Task: estimate the r2SCAN+rVV10//rev-vdW-DF2 result for the surface reaction SiH$_2$I$_2$_ad → SiHI$_2$_ad + H_ad on Si-terminated CoSi$_2$(111) in the presence of 5.4 coadsorbed Co per nm² (periodic surface cell of 1.12 square nanometres) (remark: the same calculation in rev-vdW-DF2 missed its lab check on clean surfaces' barriers; may include the slab's own magnetism; no saddle was found on the path; it binds differently on the clean surface; the clean surface's value is doubtful).
Answer: peak energy shift ΔE$_{peak}$ vs. the clean surface (proposed path, gas-referenced energies) -2.56 eV

Q: What does r2SCAN+rVV10//rev-vdW-DF2 give for SiHCl$_3$(ads) → SiCl$_3$(ads) + H(ads) on Si-terminated NiSi$_2$(111), CH$_2$CHCH$_2$-precovered at 5.2 nm⁻² (periodic surface cell of 1.15 square nanometres) (remark: the same calculation in rev-vdW-DF2 missed its lab check on clean surfaces' barriers; the layer has a lower arrangement that the search missed; the surface itself rearranges; the search may have missed a lower arrangement of the layer; no saddle was found on the path; it binds differently on the clean surface)?
A: The peak energy shift ΔE$_{peak}$ vs. the clean surface (proposed path, gas-referenced energies) is 0.35 eV.

Task: estimate the optB88-vdW//rev-vdW-DF2 result for the reaction H2O2* → 2 OH* on Ir(111) precovered with 1.9 (MeCp) per nm² (periodic surface cell of 1.61 square nanometres) (remark: the same calculation in rev-vdW-DF2 missed its lab check on clean surfaces' barriers; no saddle was found on the path; the clean surface's cell may differ in width).
Answer: peak energy shift ΔE$_{peak}$ vs. the clean surface (proposed path, gas-referenced energies) -0.13 eV

Q: What does RPBE//rev-vdW-DF2 give for the surface reaction Al(CH$_3$)$_2$Cl_ad → Al(CH$_3$)$_2$_ad + Cl_ad on Al-terminated Al$_3$Ta(110) in the presence of 17.9 coadsorbed Ta per nm² (periodic surface cell of 1.4 square nanometres) (remark: the clean surface was searched harder than the layer; no saddle was found on the path; the clean surface's value is doubtful)?
A: The peak energy shift ΔE$_{peak}$ vs. the clean surface (proposed path, gas-referenced energies) is -1.90 eV.